First-principles data

At the r²SCAN level, Sc4Bi2PSe (space group P2/m, No. 10) shows a ⟨ε_2^inter⟩ (800–2500 nm) of 11.
According to r²SCAN, Ba2Sr2Pd intermetallic (space group P4/mmm, No. 123) has a ⟨ε_2^inter⟩ (800–2500 nm) of 25.
At the r²SCAN level, the calcium magnesium silver germanide CaMgAgGe2 (space group I-4m2, No. 119) shows a ⟨ε_2^inter⟩ (800–2500 nm) of 8.1.
According to r²SCAN, TiIr6Zn5 (space group Cmmm) has a ⟨ε_2^inter⟩ (800–2500 nm) of 23.
According to r²SCAN, Sc3Pd4Cd (space group R-3m) has a ⟨ε_2^inter⟩ (800–2500 nm) of 25.
According to r²SCAN, the niobium silicide NbSi (space group Cmcm, No. 63) has a ⟨ε_2^inter⟩ (800–2500 nm) of 25.
According to r²SCAN, YbMg2 (space group P63/mmc) has a ⟨ε_2^inter⟩ (800–2500 nm) of 55.
According to r²SCAN, B19 AuCd (space group Pmma, No. 51) has a ⟨ε_2^inter⟩ (800–2500 nm) of 20.
According to r²SCAN, Sc3CSb (space group Cmcm) has a ⟨ε_2^inter⟩ (800–2500 nm) of 15.
At the r²SCAN level, V2CS (space group R-3m, No. 166) shows a ⟨ε_2^inter⟩ (800–2500 nm) of 44.
At the r²SCAN level, Sc9Ni5Ge8 (space group Immm) shows a ⟨ε_2^inter⟩ (800–2500 nm) of 31.
At the r²SCAN level, Co2MoAl intermetallic (space group P4/mmm, No. 123) shows a ⟨ε_2^inter⟩ (800–2500 nm) of 34.
At the r²SCAN level, MnRh2As (space group Immm) shows a ⟨ε_2^inter⟩ (800–2500 nm) of 24.
According to r²SCAN, ScZr2As3 (space group C2/m) has a ⟨ε_2^inter⟩ (800–2500 nm) of 20.
At the r²SCAN level, Mg5RhPd6 (space group Immm) shows a ⟨ε_2^inter⟩ (800–2500 nm) of 46.
According to r²SCAN, the yttrium vanadium silicide YV2Si2 (space group I4/mmm, No. 139) has a ⟨ε_2^inter⟩ (800–2500 nm) of 27.